First-principles data

Formula & Functional & Remark & Result \\
\hline
non-crystalline In$_{0.92}$Zn$_{0.08}$O$_{1.46}$ & r2SCAN+rVV10 & a learned potential made the glass & harmonic heat capacity (500 K) 0.419 J/(g K); harmonic heat capacity (600 K) 0.430 J/(g K) \\
non-crystalline Hf$_{0.55}$Y$_{0.39}$Al$_{0.06}$O$_{1.775}$ & DFT-r2SCAN & a learned potential made the glass & static dielectric constant 18.016 \\